Computed values

We ran transition-state theory on ωB97M-V//r2SCAN+rVV10 on tetrakis(ethylmethylamido)hafnium adsorbed on methylated amorphous SiO2 as a model for SiOCH, with 2.8 Si–CH3 nm⁻² and 1.4 OH nm⁻² (slab cell with a surface area of 1.45 nm²) (remark: not checked against measurements; one patch of a glass that a learned potential made; the slab may have a lower form) and found that its Arrhenius Ea for molecular desorption at 250 °C is 1.03 eV, its log10 k_des (k_des in s⁻¹) for desorption of the intact molecule at 150 °C is 8.1, its log10 k_des (k_des in s⁻¹) for desorption of the intact molecule at 250 °C is 10.5, its log10 k_des (k_des in s⁻¹) for desorption of the intact molecule at 350 °C is 12.0 and its log10 k_des (k_des in s⁻¹) for desorption of the intact molecule at 450 °C is 13.2.